unpassivated germanium (100) in the p(2×2) tilted-dimer structure, Si atom (in C4H12NSi; bonded to 2 H and N, and to Ge of the surface) of the adsorbed product of the step SiH2(NEt2)2 → SiH2(NEt2)* + NEt2*, surface coverage 0.78 nm⁻²; HSE06 ΔSCF on r2SCAN+rVV10 geometries (remark: its lab check passed, but had no case like this; the product may have lower forms); BE(Si 2p3/2) relative to E_vac of the surface prior to adsorption (single-line experimental calibration) 104.92 eV
(2×1)-reconstructed Si(100) surface with each dimer atom capped by one Cl, surface Si atom (bonded to 3 Si, and to C of the adsorbate; 1.9 Å below the adsorbate-free surface's top heavy atom) beside reacted ZnMe2 (split into CH3ClZn (with Cl from the slab, with no bond to the surface) and CH3 (on Si)), surface coverage 0.85 nm⁻²; r2SCAN ΔSCF on r2SCAN+rVV10 geometries (remark: its lab check passed, but had no case like this; other products may be lower); BE(Si 2p3/2) relative to E_vac of the surface prior to adsorption (single-line experimental calibration) 105.08 eV; Si 2p3/2 chemical shift referenced to the substrate's own Si 2p3/2 line 0.16 eV; Si 2p3/2 CLS in the initial-state approximation, relative to the substrate peak -0.07 eV; Si 2p3/2 final-state shift vs. the substrate line 0.23 eV